Co2V3PN in P3m1 / r2SCAN / formation energy per atom: -0.4 eV/atom
BiSnCo2TaHf in P-4m2 / r2SCAN / formation energy per atom: -0.3 eV/atom